Crystal; Space group; System; Functional; Remark; Result
triclinic CaLa₂RhS₂O₄; P1̄, #2; -; PBEsol; -; "DOS near E_F (about ±0.4 eV) 0.483 states/eV per atom; spin polarization P close to the Fermi level -21.46 %; highest Γ-point phonon frequency of the simulation cell 512.7 1/cm; largest on-site spin moment 0.333 Bohr magnetons"
orthorhombic ZrAuAl₂; Cmcm, #63; -; PET-OMat-S (machine-learned potential); -; frequency of the lowest Γ-point optical mode (negative values denote imaginary frequencies) 74.03 1/cm
trigonal SiBiTe₃; P3̄1m, #162; 2D form, 1 layer; HSE06+D3; -; "average nearest-neighbour interatomic distance 2.599 angstrom; thickness between the outermost atoms 3.968 angstrom; lattice constant a 7.271 angstrom"
orthorhombic Mg₂Cd₃Te₅ (100) surface; Imm2, #44; 4.6 Å film; WC; -; CBM depth below vacuum 3.0 eV
orthorhombic Sc₄AgAl₃; Pmmm, #47; Sc(Al)⁰ (site 1 of 2), 32-atom cell; HSE06; -; DOS near E_F (about ±0.4 eV) 0.589 states/eV per atom
cubic TiPdNiAl (110) surface; F4̄3m, #216; 6.4 Å film; HSE06; doubtful: it includes the strain energy of another functional's geometry; surface energy per unit area 1.7 J/m²
cubic Li₂MgIn (110) surface; Fm3̄m, #225; 14.1 Å film; HSE06; -; work function φ 3.8 eV
orthorhombic PdCu₅ (100) surface; Cmmm, #65; 3.7 Å film; PBEsol; -; computed electronic band gap 0.0 eV
tetragonal Ti₃MoCo₂; P4/mmm, #123; -; LDA; -; DOS near E_F (about ±0.4 eV) 0.960 states/eV per atom
Zr4Rh4In3Ga; Imm2; -; PET-MAD-S 1.6 (machine-learned potential); -; V/N 18 Å3/atom
tetragonal InGaAl₂P₄; P4̄m2, #115; V(In)⁰, 32-atom cell; HSE06; doubtful; "computed largest energy gap near the Fermi level 1.107 eV; total spin moment per cell 1 Bohr magnetons; largest on-site spin moment 0.134 Bohr magnetons"
MoNi3; P63/mmc; Co substituting for Mo, 1 in 6; PBEsol; -; "DOS near E_F (about ±0.4 eV) 1.008 states/eV per atom; spin polarization P close to the Fermi level -13.53 %; total spin moment per cell 2.799 Bohr magnetons; largest on-site spin moment 1.757 Bohr magnetons"
monoclinic Cd₂Sn₂PAs₃; C2, #5; -; r²SCAN; -; formation energy -0.2 eV/atom
orthorhombic AgGa₂AsSe₂; F222, #22; -; PBEsol; -; "lattice constant a 5.637 angstrom; lattice constant b 5.640 angstrom; lattice parameter c 18.00 angstrom; calculated density 5.573 g/cc; average nearest-neighbour interatomic distance 2.471 angstrom; mean separation ⟨d⟩ between selenium and its 4 closest neighbors 2.524 angstrom"
TiS2; I41/amd; Ru substituting for Ti, 1 in 8; PET-OMat-S (machine-learned potential); -; substitution energy E_sub 3.3 eV
tetragonal Ca₂Ir₄ZnGa₃; P4̄m2, #115; -; r²SCAN; -; DOS near E_F (about ±0.4 eV) 0.376 states/eV per atom
orthorhombic HfCoSi; Pnma, #62; Coᵢ⁰, 24-atom cell; r²SCAN; -; maximum atomic displacement in the host lattice 0.394 angstrom
rhombohedral Mn₂Cr₃GaS₈; R3̄m, #166; -; r2SCAN+rVV10; -; "computed largest energy gap near the Fermi level 0.723 eV; computed HOMO-LUMO gap 0.723 eV"
Ge2As2Te5; P-3m1; Cd substituting for Ge, 1 in 8; r2SCAN+rVV10; -; "lattice constant a 4.117 angstrom; lattice parameter c 16.79 angstrom; average distance from the dopant site to its 6 nearest neighbors 2.977 angstrom; lattice volume change on a per-atom basis -0.360 %"
Cr₅Mn; -; (100) surface slab, about 13 Å thick ({100} on the underlying cubic axes); r²SCAN; doubtful; "DOS near E_F (about ±0.2 eV) 0.424 states/eV per atom; spin polarization P close to the Fermi level 51.94 %; largest on-site spin moment 3.654 Bohr magnetons"
triclinic TlMo₂O₂Cl₇; P1̄, #2; Sc(Mo) (5-fold site), 1 in 8; PBEsol; -; "lattice constant a 7.014 angstrom; lattice constant b 9.202 angstrom; lattice parameter c 9.839 angstrom; average distance from the impurity site to its closest neighbour 1.768 angstrom; lattice volume change on a per-atom basis 0.079 %"
Pt5Se8Te2; P-3m1; -; r2SCAN+rVV10; -; DOS near E_F (about ±0.4 eV) 0.282 states/eV per atom
orthorhombic Ca₂MgPAs (100) surface; Cmc2₁, #36; 8.4 Å film; PBEsol; -; surface energy per unit area 1.1 J/m²
orthorhombic YRhPt; Imma, #74; -; AM05; -; DOS near E_F (about ±0.4 eV) 0.762 states/eV per atom
tetragonal LuPb₂ (100) surface; I4/mmm, #139; 9.6 Å film; r²SCAN; -; work function φ 3.4 eV
cubic Ta₇Nb₉; Pm3̄m, #221; V(Ta)⁰ (site 3 of 3), 32-atom cell; HSE06; -; DOS near E_F (about ±0.4 eV) 0.968 states/eV per atom
cubic CuSbF₆; Fm3̄m, #225; P(Sb), 1 in 4; r²SCAN; -; "lattice constant a 7.982 angstrom; average distance from the dopant site to its 6 nearest neighbors 1.619 angstrom; lattice volume change on a per-atom basis -3.105 %"
tetragonal Sr₂RhPtN; P4/mmm, #123; -; PET-OMAD-S (machine-learned potential); -; "elastic stiffness constant C44 21.71 GPa; isotropic Poisson ratio (VRH) 0.295"
monoclinic SrAgBiSe₃; P2₁/m, #11; -; HSE06; -; "computed largest energy gap near the Fermi level 1.514 eV; computed HOMO-LUMO gap 1.514 eV"
orthorhombic Hf₂MoPtSi₂; Pmn2₁, #31; vanadium substitutional on Hf (9-fold site), 1 in 8; r²SCAN; -; substitution energy E_sub 1.3 eV
orthorhombic Tl₂PdFBr₃; Amm2, #38; S(Br) (site 1 of 2), 1 in 12; HISS; -; "computed HOMO-LUMO gap 0.977 eV; total spin moment per cell 1 Bohr magnetons; largest on-site spin moment 0.489 Bohr magnetons"
Sc4NbCo5; P4/mmm; (110) surface, 8.7 Å film; PBEsol; -; surface energy per unit area 1.9 J/m²